First-principles data

InGaZnO4 quenched into the amorphous state at 3 K ps⁻¹, O atom (of a hydroxyl; neighbours In at 2.22 Å (which has 6 O), In at 2.25 Å (6 O), Zn at 2.32 Å (5 O); H at 0.976 Å; 0.98 Å from the defect) at interstitial H (charge +1; as a hydroxyl; nearest metals Zn at 2.3 Å, In at 2.7 Å, In at 2.7 Å, In at 2.8 Å and Zn at 3.0 Å), 1 eV broadening, energies calibrated against the measured ZnO peak by LAK with a full core hole on r²SCAN geometries (remark: not checked against measurements; a learned potential made the glass) → peak cross-section of the O K-edge absorption (1st of 2 peaks) 1.34 Mb, peak cross-section of the O K-edge absorption (2nd of 2 peaks) 1.13 Mb
amorphous In-Ga-Zn oxide (In:Ga:Zn = 1:1:4), O atom (neighbours Zn at 1.94 Å (which has 4 O), Zn at 1.95 Å (4 O), Zn at 2.01 Å (4 O), Zn at 2.02 Å (3 O); 2.6 Å from the defect) at an O vacancy (charge 0; the missing O was bonded to 1 In and 3 Zn; nearest metals Zn at 1.5 Å, Zn at 1.7 Å, In at 1.9 Å, Zn at 2.5 Å and Zn at 3.6 Å), 1 eV broadening, energy scale calibrated to ZnO's measured peak by r²SCAN with half a core hole (remark: not checked against measurements; a learned potential made the glass) → peak cross-section of the O K-edge absorption (the only peak) 1.31 Mb
amorphous oxide with a metal composition of In:Ga:Zn = 5:1:3, O atom (neighbours Ga at 1.84 Å (which has 5 O), In at 2.10 Å (5 O), In at 2.11 Å (5 O)), undefected host, quenched structure no. 4, broadening width 1 eV, energies corrected to reproduce the experimental peak in ZnO by r²SCAN with a full core hole (remark: not checked against measurements; a learned potential made the glass) → peak cross-section of the O K-edge absorption (1st of 3 peaks) 0.98 Mb, peak cross-section of the O K-edge absorption (2nd of 3 peaks) 0.91 Mb, peak cross-section of the O K-edge absorption (3rd of 3 peaks) 0.83 Mb
amorphous oxide with a metal composition of In:Ga:Zn = 3:1:1, O atom (neighbours Ga at 1.84 Å (which has 4 O), In at 2.12 Å (5 O), In at 2.15 Å (6 O)), undefected host, quenched structure no. 2, broadening width 1 eV, energies corrected to reproduce the experimental peak in ZnO by LAK with a full core hole on r²SCAN geometries (remark: not checked against measurements; a learned potential made the glass) → peak cross-section of the O K-edge absorption (1st of 4 peaks) 1.08 Mb, peak cross-section of the O K-edge absorption (2nd of 4 peaks) 0.78 Mb, peak cross-section of the O K-edge absorption (3rd of 4 peaks) 0.57 Mb, peak cross-section of the O K-edge absorption (4th of 4 peaks) 0.41 Mb